DFT results

Crystal, System, Method, Remark, Result
amorphous Si₃N₄ surface with 4.3 NH₂ nm⁻² and 4.3 NH nm⁻², "reaction [C6H5O]* + MoO2Cl2 → Cl* + [C6H5O]MoO2Cl at a full inhibitor layer of phenol (bound by phenol → C6H5O* + H*; 1.7 per nm²), less one molecule per cell,, in-plane cell area 1.16 nm²", r²SCAN+rVV10, one patch of a glass that a learned potential made; the slab has a lower form, TS bond length of the reacting Mo–O pair 2.07 Å; TS bond length of the reacting Cl–Si pair 2.27 Å; TS bond length of the reacting Mo–Cl pair 3.19 Å; TS bond length of the reacting O–Si pair 2.15 Å
amorphous Al₂O₃ with 7.2 OH/nm², "reaction [CHO2]* + MoCl5 → Cl* + [CHO2]MoCl4* at a full inhibitor layer of HCOOH (bound by HCOOH + OH* → CHO2* + H2O; 4.5 per nm²), less one molecule per cell,, in-plane cell area 1.11 nm²", r²SCAN+rVV10, one patch of a glass that a learned potential made; the slab has a lower form, TS bond length of the reacting Mo–O pair 2.24 Å; TS bond length of the reacting Cl–Al pair 2.23 Å; TS bond length of the reacting Mo–Cl pair 3.69 Å
amorphous SiO₂ with 4.1 OH/nm², "reaction [CH3O3S]* + MoO2Cl2 → Cl* + [CH3O3S]MoO2Cl at a full inhibitor layer of methanesulfonic acid (bound by MeSO3H + OH* → CH3SO3* + H2O; 3.4 per nm²), in-plane cell area 1.45 nm²", r²SCAN+rVV10, an unconfirmed saddle; one patch of a glass that a learned potential made; the slab has a lower form, TS bond length of the reacting Mo–O pair 2.28 Å; TS bond length of the reacting Cl–Si pair 2.32 Å; TS bond length of the reacting Mo–Cl pair 2.63 Å; TS bond length of the reacting O–Si pair 2.02 Å